Calculated properties

r2SCAN+rVV10 predicts that the (211) surface of La2Ce2O7 (Fd-3m) has an E_surf of 1.34 J/m2.
r2SCAN+rVV10 gives the (12-30) facet of hexagonal potassium molybdenum selenide (KMo₃Se₃) (P6₃/m) an E_surf of 0.38 J/m2.
r2SCAN+rVV10 predicts that the (010) facet of orthorhombic AlSI (Pca2₁) has an E_surf of 0.10 J/m2.
PBEsol gives the (0001) surface of Pd6In2B (P63mc) an E_surf of 1.34 J/m2.
r2SCAN gives the (101) facet of orthorhombic aluminum thorium fluoride (AlThF₇) (P2₁2₁2₁) an E_surf of 0.65 J/m2.
r2SCAN gives the (012) facet of orthorhombic copper nickel germanide (Cu₂NiGe) (Pmmn) (without spin polarization) an E_surf of 1.35 J/m2.
r2SCAN gives the (001) surface of MoRe2B (Cmcm) an E_surf of 3.65 J/m2.
r2SCAN predicts that the (12-32) facet of rhombohedral Rh₇Hf₆As₃Te₄ (R3) (remark: may be polar) has an E_surf of 1.50 J/m2.
r2SCAN gives the (031) facet of orthorhombic intermetallic Cu₄ZnAl (Amm2) an E_surf of 1.43 J/m2.
r2SCAN predicts that the (011) surface of Be2Si2SbAs3 (C2) has an E_surf of 0.91 J/m2.
r2SCAN gives the (01-18) facet of rhombohedral zirconium tantalum tungsten carbide (Zr₂TaWC₄) (R-3m) an E_surf of 1.57 J/m2.
r2SCAN+U gives the (111) facet of cubic cadmium vanadium oxide (Cd₂V₂O₇) (Fd-3m) (remark: perhaps lowered by a distortion) an E_surf of 1.17 J/m2.
r2SCAN+U+rVV10 gives the (100) facet of monoclinic sodium copper oxide (NaCuO₂) (C2/m) an E_surf of 0.48 J/m2.
r2SCAN+rVV10 gives the (001) surface of matlockite (PbClF) (P4/nmm) an E_surf of 0.28 J/m2.
r2SCAN predicts that the (100) facet of orthorhombic ScSmSeS₂ (Pna2₁) has an E_surf of 0.76 J/m2.
r2SCAN+rVV10 predicts that the (011) facet of orthorhombic AlLiTeSe (Pna2₁) has an E_surf of 0.53 J/m2.
r2SCAN predicts that the (101) facet of orthorhombic NaB₁₃C₂ (Imma) has an E_surf of 2.71 J/m2.
r2SCAN predicts that the (11-20) surface of Pt2In3 (P-3m1) has an E_surf of 0.95 J/m2.
r2SCAN predicts that the (0001) surface of LaNi2Ir3 (P6/mmm) (no spin) has an E_surf of 2.40 J/m2.
r2SCAN predicts that the (201) facet of orthorhombic intermetallic GdNi₄Al (Cmmm) has an E_surf of 1.95 J/m2.
r2SCAN gives the (0001) facet of rhombohedral barium yttrium fluoride (Ba₄Y₃F₁₇) (R-3) an E_surf of 0.48 J/m2.
r2SCAN predicts that the (100) surface of RuSeS (P213) has an E_surf of 1.13 J/m2.
r2SCAN gives the (110) facet of monoclinic SrNaSiTe₃ (C2/m) an E_surf of 0.31 J/m2.
r2SCAN gives the (211) facet of cubic intermetallic NbNi₆Al (Pm-3m) (without spin polarization) an E_surf of 2.65 J/m2.
r2SCAN predicts that the (001) facet of triclinic lithium niobium oxide (Li₈NbO₆) (P-1) has an E_surf of 0.47 J/m2.
r2SCAN predicts that the (100) facet of tetragonal intermetallic LiTa₃Ru₄ (I4/mmm) has an E_surf of 2.77 J/m2.
r2SCAN predicts that the (22-1) facet of monoclinic Zr₃O₃N₂ (C2) has an E_surf of 1.21 J/m2.
r2SCAN predicts that the (321) facet of tetragonal Ba₄P₂S (I-42d) has an E_surf of 0.59 J/m2.
r2SCAN predicts that the (011) surface of YRh2B2 (Fddd) has an E_surf of 1.88 J/m2.
r2SCAN gives the (010) facet of orthorhombic nickel boride (Ni₂B) (Cmce) (without spin polarization) an E_surf of 2.59 J/m2.
r2SCAN predicts that the (1-12) facet of triclinic Ag₁₅Ge₂P₁₅N₃₂ (P1) has an E_surf of 1.35 J/m2.
r2SCAN+rVV10 gives the (10-1) facet of triclinic zinc gallium aluminum selenide (Zn₄GaAl₅Se₁₂) (P1) (remark: may be polar) an E_surf of 0.61 J/m2.